Calculated properties

When the (11-1) surface of AgNi(CO3)2 (space group C2/c) (ending in 2 O over C) is calculated with r²SCAN+U, the moment within spheres of topmost atoms (Ni) is 1.67 μB and the moment within spheres of topmost atoms (Ag) is 0.38 μB. When the (0001) surface of hexagonal PuH3 (space group P63/mmc) (ending in H over PuH) is calculated with r2SCAN meta-GGA, the moment within spheres of topmost atoms (Pu) is 4.14 μB. We ran r2SCAN meta-GGA on Ga3Fe2(0001) (space group No. 164) (Ga-terminated, with Fe beneath) and found that its moment within spheres of topmost atoms (Fe) is 2.67 μB. When Heusler InMnPd2(111) (terminated by half a plane of Mn, with Pd beneath) is calculated with r2SCAN meta-GGA, the moment within spheres of topmost atoms (Mn) is 4.30 μB.